DFT results

With r2SCAN+rVV10 with HSE06 band edges, we obtain for Pt(111) on top of Ba₂Bi₂O₅(100) (remark: this method failed a lab check: a barrier's change between two metals on one substrate) an electron injection barrier of 1.31 eV and a hole injection barrier of 1.42 eV.
With r2SCAN+rVV10 with HSE06 band edges, we obtain for Mo0.75W0.25S2 on WS2 an electron barrier from WS₂ into Mo₀.₇₅W₀.₂₅S₂ of -0.270 eV.
With r2SCAN+rVV10 with HSE06 band edges, we obtain for Nd₂O₂S(0001) grown on CuGaSe₂(101) (remark: 4f levels left out) a hole barrier from Nd₂O₂S into CuGaSe₂ of -1.18 eV and an electron barrier from CuGaSe₂ into Nd₂O₂S of 1.35 eV.
Calculations on LaPt₂(100) on top of Ca₂Sn(001) with r2SCAN+rVV10 with HSE06 band edges (remark: this method failed a lab check: a barrier's change between two metals on one substrate) yield an electron injection barrier of 0.538 eV and a hole injection barrier of -0.158 eV.
With r2SCAN+rVV10, we obtain for the NbAu₂(11-20)/Cu(100) interface a work per unit area to separate the interface into two free surfaces of 3.65 J/m^2, a minimum interfacial distance of 2.51 Å and a contact potential difference Φ(NbAu₂) − Φ(Cu) of 0.686 eV.
With r²SCAN, we obtain for BaAlGe (P-6m2, no. 187) a shear modulus of 38 GPa and a Young's modulus (Y) of 90 GPa.
Calculations on P21/m In6S7(001) on Pnnm InS(010) with r2SCAN+rVV10 yield a work per unit area to separate the interface into two free surfaces of 0.783 J/m^2, a minimum interfacial distance of 2.54 Å and an interface dipole of -1.07 eV.
With r2SCAN+rVV10, we obtain for the Tb(0001)/AlN(0001)B interface, fit 2 (remark: this method failed a lab check: work of separation) a work per unit area to separate the interface into two free surfaces of 3.61 J/m^2.